Q: What does DFT-r2SCAN give for AgS2Sc (P-4m2, #115)?
A: The volume is 24.1 Å³ per atom.

Task: estimate the PET-OMat-S (machine-learned potential) result for BaMnSn (P4/nmm, #129).
Answer: elastic Debye temperature 174.2 K

Task: estimate the SevenNet-0 (machine-learned potential) result for F6PdRu (R-3, #148) (under biaxial strain of +1% in the (0001) plane, other dimensions fixed).
Answer: lowest optical phonon at the zone centre (negative if imaginary) 108.7 cm⁻¹

Task: estimate the DFT-PBEsol result for ordered Sb0.5As1.5Ga0.5Al0.5 (C2221, #20).
Answer: volume 24.5 Å³ per atom